TaIrPtNi (I-4m2) by DFT (LDA) => density of states within about 0.2 eV of the Fermi energy 0.726 states/eV per atom, average Fermi velocity 3.374 10⁵ m/s
TiOsCoGa (F-43m) by DFT (r2SCAN) => density of states within about 0.2 eV of the Fermi energy 0.200 states/eV per atom, average Fermi velocity 1.850 10⁵ m/s